With hybrid DFT (HSE06), we obtain for silicon carbide (SiC) (R-3m) a calculated min. direct gap of 2.726 eV. In experiments on SiC (cubic, F-43m), the smallest direct gap is 6.0 eV (300 K).

With HSE06@PBE, we obtain for LuKSeTe (Pmm2) a calculated min. direct gap of 2.510 eV.

Calculations on SrK2H2Br2 (P4/mmm) (lattice parameters set to K2CaH2Br2 values) with PBE+D3(BJ) yield a calculated min. direct gap of 2.864 eV.

Calculations on K2CaC2O6 (R-3m) (-1.5% biaxial strain in the (0001) plane, other dimensions held) with HSE06@PBE yield a calculated min. direct gap of 6.266 eV.

Calculations on GeSi3O8 (C2) (+2.4% uniaxial strain along [010]) with GLLB-SC yield a calculated min. direct gap of 8.270 eV.

Calculations on BiTlBr4 (Cmmm) with GW (G0W0 from PBE) yield a calculated min. direct gap of 2.251 eV.

With SCAN, we obtain for WS3 (P-421m) a calculated min. direct gap of 1.254 eV.

With HSEsol, we obtain for ordered Ge0.5Si0.5C (R3m) a calculated min. direct gap of 1.979 eV.

Calculations on ZrGeO4 (P4/nbm) with GW (G0W0 from PBE) yield a calculated min. direct gap of 5.309 eV.

With GW (G0W0 from PBE), we obtain for ordered SnS0.5Se0.5 (P21/m) a calculated min. direct gap of 1.079 eV.

With hybrid DFT (HSE06), we obtain for TiZrCa2O6 (Pmm2) a calculated min. direct gap of 4.884 eV.

With HSE06@PBE, we obtain for Zr3Si3N8 (R3) a calculated min. direct gap of 3.790 eV.